r2SCAN predicts that Co segregated at the Σ5 (310)[001] symmetric tilt grain boundary in fcc Cu (one Cu atom replaced by solute per 0.81 nm² of GB, 3.3 Å from the boundary plane) (remark: this method missed its lab check) has a segregation energy from a substitutional site in bulk Cu (negative if bound) of -0.01 eV.